Computed values

Compound; Case; Method; Remark; Result
a-Si3N4 slab terminated by NH2 (4.3 nm⁻²) and NH (4.3 nm⁻²); reaction NH2* + phenol → OPh* + NH3, 1.16 nm² supercell, gas pressure 10 Pa; transition-state theory on HSE06-D3(BJ)//r²SCAN+rVV10; "not checked against measurements; its edge-sharing tetrahedra may be unusually reactive; one patch of a glass that a learned potential made; the slab has a lower form; with estimated vibrations"; "Arrhenius desorption energy E_des of the gaseous product, T = 250 °C 0.48 eV; lg(k_des/s⁻¹) for gaseous product desorption, T = 250 °C 11.6"
methylated amorphous SiO2 (a model of SiOCH), with 2.8 Si-CH3 and 1.4 OH per nm²; reaction O-H* + SiMe2(C2H4CF3)(NMe2) → O-SiMe2(C2H4CF3)* + HNMe2 (SiMe2(C2H4CF3)(NMe2) = (dimethylamino)dimethyl(3,3,3-trifluoropropyl)silane), 1.45 nm² cell, gas at 10 Pa; transition-state theory on HSE06-D3(BJ)//r²SCAN+rVV10; "not checked against measurements; one patch of a glass that a learned potential made; the slab may have a lower form"; "Arrhenius desorption energy E_des of the gaseous product, T = 250 °C 0.26 eV; lg(k_des/s⁻¹) for gaseous product desorption, T = 250 °C 12.8"
amorphous MoO3, OH coverage 4.1 nm⁻² (native MoOx model); "reaction O-H* + MoO2Cl2 → O-MoO2Cl* + HCl at a full inhibitor layer of aniline (bound by aniline + OH* → C6H6N* + H2O; 2.7 per nm²), less one molecule per cell,, 1.46 nm² supercell, gas pressure 10 Pa"; transition-state theory on optB88-vdW//r²SCAN+rVV10; "not checked against measurements; a structure isn't fully relaxed; one patch of a glass that a learned potential made; with estimated vibrations"; "Arrhenius desorption energy E_des of the gaseous product, T = 400 °C 0.40 eV; lg(k_des/s⁻¹) for gaseous product desorption, T = 400 °C 13.0"
amorphous HfO2 with 6.7 OH per 100 Å² of surface; "reaction O-H* + HfCl4 → O-HfCl3* + HCl at a full inhibitor layer of butanethiol (bound by BuSH + OH* → C4H9S* + H2O; 3.3 per nm²), less one molecule per cell,, 1.19 nm² supercell, gas pressure 10 Pa"; transition-state theory on rev-vdW-DF2//r²SCAN+rVV10; "not checked against measurements; one patch of a glass that a learned potential made; the separated products may be too high; with estimated vibrations"; "Arrhenius desorption energy E_des of the gaseous product, T = 250 °C 0.34 eV; lg(k_des/s⁻¹) for gaseous product desorption, T = 250 °C 11.0"
amorphous TiO2 with 4.1 OH per 100 Å² of surface; reaction O-H* + Ru(EtCp)2 → O-Ru(EtCp)* + EtCpH (Ru(EtCp)2 = bis(ethylcyclopentadienyl)ruthenium), 1.46 nm² supercell, gas pressure 10 Pa; transition-state theory on HSE06-D3(BJ)//r²SCAN+rVV10; "not checked against measurements; one patch of a glass that a learned potential made"; "Arrhenius desorption energy E_des of the gaseous product, T = 250 °C 1.35 eV; lg(k_des/s⁻¹) for gaseous product desorption, T = 250 °C 5.3"
amorphous Al2O3 with 7.2 OH per 100 Å² of surface; reaction O-H* + Ru(EtCp)2 → O-Ru(EtCp)* + EtCpH (Ru(EtCp)2 = bis(ethylcyclopentadienyl)ruthenium), 1.11 nm² supercell, gas pressure 10 Pa; transition-state theory on HSE06-D3(BJ)//r²SCAN+rVV10; "not checked against measurements; one patch of a glass that a learned potential made; the slab has a lower form"; "Arrhenius desorption energy E_des of the gaseous product, T = 250 °C 0.80 eV; lg(k_des/s⁻¹) for gaseous product desorption, T = 250 °C 12.5"
amorphous Ta2O5 with 4.7 OH per 100 Å² of surface; "reaction [C2H5O]* + MoCl5 → Cl* + [C2H5O]MoCl4 at a full inhibitor layer of ethanol (bound by EtOH + OH* → C2H5O* + H2O; 4.7 per nm²), 1.27 nm² supercell, gas pressure 10 Pa"; transition-state theory on r²SCAN+rVV10; "not checked against measurements; in the adsorbed product the ligand only bridges to the surface; one patch of a glass that a learned potential made; the slab has a lower form; with estimated vibrations"; "Arrhenius desorption energy E_des of the gaseous product, T = 400 °C 0.97 eV; log₁₀ of the Arrhenius prefactor for desorption of the gaseous reaction product, in s⁻¹, at 400 °C 18.4; lg(k_des/s⁻¹) for gaseous product desorption, T = 400 °C 11.2"
hydroxylated monoclinic ZrO2(-111), with 4.5 bridging OH per nm²; reaction OH* + aniline → NHPh* + H2O, 1.33 nm² cell, gas at 10 Pa; transition-state theory on rev-vdW-DF2//r²SCAN+rVV10; not checked against measurements; "Arrhenius desorption energy E_des of the gaseous product, T = 250 °C 1.03 eV; lg(k_des/s⁻¹) for gaseous product desorption, T = 250 °C 6.9"